Simulation summary

Q: What does rev-vdW-DF2//r2SCAN+rVV10 give for the reaction O-TaCl3(OH)* + H2O → O-TaCl2(OH)2* + HCl (co-reactant's ligand exchange; following O-H* + TaCl5 → O-TaCl4* + HCl and then O-TaCl4* + H2O → O-TaCl3(OH)* + HCl; the grafted Ta is bonded to one O and one OH of the surface) on SiO₂(101) (α-cristobalite, 4.9 single silanols/nm²) (1.63 nm² cell) (remark: not checked against measurements; includes a rearrangement of the surface)?
A: The pre-reaction adsorption energy (negative = energetically favorable) is -0.97 eV.

Task: estimate the r2SCAN+rVV10 result for the reaction GeCl2(g) + H* → GeHCl2* (insertion in a surface bond) at a surface Ge atom on (2×1) phase of H-covered Ge(001) (2.56 nm² cell) (remark: not checked against measurements).
Answer: ΔE_ads before reaction (negative if bound) -0.74 eV and reaction energy with the separated reactants as the zero of energy, to the product -1.17 eV

Q: What does HSE06-D3(BJ)//r2SCAN+rVV10 with a ωB97M-V cluster correction give for the etch step (*Si)(*SiH)2Si(CH3) + H2O(g) → (*Si)(*SiH)Si(CH3)(OH) + *SiH2 (H2O breaking the Si-Si chain bond) on hydrogen-terminated silicon (110) with one Si-H bond per top-layer atom (1.25 nm² cell) (remark: not checked against measurements)?
A: The energy of adsorption before reaction (negative = favourable) is -0.16 eV and the product energy minus the sum of the isolated reactant energies is 0.59 eV.